DFT results

Task: estimate the r²SCAN+rVV10 shifted to the HSE06 gap result for LiAgSn2Cl6 in No. 146.
Answer: refractive index at 589 nm (E ⊥ c) 2.07 and refractive index nc at 589 nm 2.02

Task: estimate the r²SCAN shifted to the HSE06 gap result for Ba2ZnSbO6 in No. 166.
Answer: refractive index at 589 nm (E ⊥ c) 1.90 and refractive index nc at 589 nm 1.51

Q: What does r²SCAN+rVV10 shifted to the HSE06 gap give for C19H16FeOS in No. 1?
A: The n (λ = 589 nm, E ⊥ ac) is 1.72, the RI at 589 nm (vibration direction 31° from a) is 1.92 and the RI at 589 nm (18° from the c axis) is 2.05.

Q: What does r²SCAN+U shifted to the HSE06 gap give for La2ScTiO6 in P21/c?
A: The refractive index along the a axis at 589 nm is 2.27, the refractive index at 589 nm normal to the ab plane is 2.29 and the refractive index nb at 589 nm is 2.32.

Task: estimate the r²SCAN shifted to the HSE06 gap with spin–orbit coupling result for BiScSe3 in P21/m.
Answer: refractive index nb at 589 nm 3.58, RI at 589 nm (vibration direction 37° from a) 3.70 and RI at 589 nm (47° from the c axis) 4.28

Q: What does r²SCAN shifted to the HSE06 gap with spin–orbit coupling give for Ba2BiTaO6 in C2/m?
A: The refractive index nb at 589 nm is 2.34, the RI at 589 nm (vibration direction 16° from a) is 2.34 and the RI at 589 nm (20° from the c axis) is 2.35.

Q: What does r²SCAN shifted to the HSE06 gap give for Ac2CuO4 in No. 139?
A: The refractive index at 589 nm (E ⊥ c) is 2.36 and the refractive index nc at 589 nm is 2.03.

Q: What does r²SCAN shifted to the HSE06 gap give for Rb2TlAcF8 in No. 10?
A: The RI at 589 nm (33° from the c axis) is 1.52, the refractive index nb at 589 nm is 1.55 and the RI at 589 nm (vibration direction 37° from a) is 1.57.

Experimentally, CaZrO3 (orthorhombic perovskite, Pnma) has a refractive index of 2.05 (at 589 nm, least principal value) and a refractive index of 2.06 (at 589 nm, greatest principal value).
Q: What does r²SCAN shifted to the HSE06 gap give for CaZrO3 in No. 63?
A: The refractive index along the a axis at 589 nm is 2.10, the refractive index nb at 589 nm is 2.00 and the refractive index nc at 589 nm is 2.00.

Q: What does r²SCAN+rVV10 shifted to the HSE06 gap give for C2H2Cs2N10 in No. 19?
A: The refractive index along the a axis at 589 nm is 1.70, the refractive index nb at 589 nm is 1.79 and the refractive index nc at 589 nm is 1.70.

Task: estimate the r²SCAN shifted to the HSE06 gap result for BaCuHgF6 in No. 5.
Answer: RI at 589 nm (vibration direction 41° from a) 1.52, refractive index nb at 589 nm 1.53 and RI at 589 nm (49° from the c axis) 1.58

Task: estimate the r²SCAN+rVV10 shifted to the HSE06 gap result for K3Ag3Ta2S8 in No. 15.
Answer: 589 nm index of refraction with vibration direction nearly normal to (001) 2.25, RI at 589 nm (vibration direction 10° from a) 2.31 and refractive index nb at 589 nm 2.35